Calculated properties

A chemically disordered alloy of Ca0.25Ba0.75MoO4 in I41/a was studied in HSE, where its gaps to the conduction edge at other points (near k = (0.38, 0.36, 1)) equals 5.56 eV.
A small electron polaron in tetragonal AgIn2PSe2 in I-4m2 was studied in r²SCAN+rVV10 (remark: no self-trapped carrier was found), where its trapping energy equals 0.00 eV.
The (10-10) surface of HgCdTe2 in P3m1 (ending in HgTe over CdTe, from the bulk band edges) was studied in r²SCAN+rVV10, where its electron affinity equals 5.10 eV.
Within r²SCAN, a (01-12)-oriented surface of Chevrel-phase SmMo6S8 (a half layer of S termination above Mo) is found to have a work function of 5.13 eV.
C on O's site next to interstitial Li in beta-Ga2O3 in C2/m was studied in HSE (remark: the host may rearrange around C_O–Li_i(+3)), where its net spin moment (charge +3) equals 0 μB.
Magnesium-site manganese in tetragonal MgBeSe2 in I-42d was studied in r²SCAN with HSE06 band edges (remark: Its formation energy is below zero at every Fermi level, so either the crystal takes up this defect in bulk, or a competing phase that would limit it isn't listed), where its unpaired electrons (charge +1) equals 4 and its unpaired electrons (charge 0) equals 5.
Aluminum diffusion via vacancies in orthorhombic CaAuAl in Pnma (path: the easiest) was studied in r²SCAN on a learned potential's paths, where its migration barrier equals 1.68 eV.
Within r²SCAN, the (10-10) surface of Ba3CaNb2O9 in P-3m1 (ending in half a plane of BaCaO over 2 O) is found to have a surface energy of 1.07 J/m2.
Within DD-RSH-CAM, interstitial Nb in wolframite-type ScNbO4 in P2/c (remark: further charges may be stable) is found to have a transition level above valence band (+5/+3) of 3.40 eV, a transition level below conduction band (+5/+3) of 2.90 eV, a transition level above valence band (+3/+2) of 3.96 eV, a transition level below conduction band (+3/+2) of 2.35 eV, a transition level above valence band (+2/+1) of 4.14 eV and a transition level below conduction band (+2/+1) of 2.17 eV.
A (100)-oriented surface of cubic perovskite BaTiO3 (BaO termination above TiO2, from the bulk band edges) was studied in r²SCAN, where its electron affinity equals 0.76 eV. Measurements on BaTiO3 (P4mm) find an electron affinity of 3.82 eV.
Within r²SCAN with HSE06 band edges, selenium-site fluorine in monoclinic CuBSeS in Cc (in the growth that favours it most) is found to have a formation energy with Fermi level at valence band top (charge +1) of 1.01 eV, a formation energy with Fermi level at valence band top (charge 0) of 2.36 eV and a formation energy with Fermi level at valence band top (charge -1) of 3.93 eV.
Within r²SCAN+rVV10 with HSE06 band edges, germanium on the antimony site in tetragonal Ba2GeSb4S10 in P42/mbc (site 8h at 0.13 0.41 0) is found to have a transition level above valence band (+1/0) of 0.54 eV, a transition level below conduction band (+1/0) of 1.32 eV, a transition level above valence band (0/-1) of 0.56 eV and a transition level below conduction band (0/-1) of 1.30 eV.